RPBE run on Ta2W3Mo (space group Cmm2), Bi substituting for W (next to 2 Ta and 6 W), 8.33% Bi finished: density of electronic states g(E) within roughly 0.4 eV on either side of the Fermi level = 0.616 states/eV per atom
r2SCAN+rVV10 run on NbWSe3Te (space group P3m1) (remark: doubtful: the average over energy may be far from the value at the Fermi level itself, and can even change the other way) finished: density of electronic states g(E) within roughly 0.4 eV on either side of the Fermi level = 0.454 states/eV per atom